Computed values

| Formula | System | Theory | Remark | Surface stress along the cell's 2.95 Å edge (positive if tensile) [N/m] | Surface stress perpendicular to the cell's 2.95 Å edge (positive if tensile) [N/m] | Magnitude of the shear surface stress along the cell's 2.95 Å edge [N/m] |
|---|---|---|---|---|---|---|
| isolated slab of 8 cation layers cleaved from bulk rutile TiO2 (P42/mnm) along the (100) plane | uncovered surfaces | r²SCAN+rVV10 | not checked against measurements | 1.62 | -1.53 | 0.06 |